Mo at the Σ5 symmetric tilt grain boundary on the (310) plane with [001] tilt axis in fcc Cu, substituting for Cu 3.3 Å from the boundary plane, one solute atom per 0.81 nm²
functional: DFT-r2SCAN
remark: this method missed its lab check
segregation energy from a substitutional site in bulk Cu (negative if bound): -0.21 eV